Calculations on Cs2CePm2Se6 (space group C2/m) with r²SCAN+rVV10 shifted to the HSE06 gap yield a refractive index at 589 nm (perpendicular to the ab plane) of 2.29, a refractive index at 589 nm (along a) of 2.70 and a refractive index at 589 nm (along b) of 2.71.
With r²SCAN shifted to the HSE06 gap, we obtain for K4PaPu3O12 (space group I4/mmm) a refractive index at 589 nm (across c) of 2.16 and a refractive index at 589 nm (along c) of 2.37.
With r²SCAN+rVV10 shifted to the HSE06 gap, we obtain for C9H11AlO2S (space group P-1) a refractive index at 589 nm (at 36° from b) of 1.64, a refractive index at 589 nm (at 43° from c) of 1.73 and a refractive index at 589 nm (at 37° from a) of 1.86.
Calculations on Ca2MnVO7 (space group Cm) with r²SCAN+U shifted to the HSE06 gap yield a refractive index at 589 nm (at 19° from a) of 1.95, a refractive index at 589 nm (along b) of 2.04 and a refractive index at 589 nm (at 31° from c) of 2.07.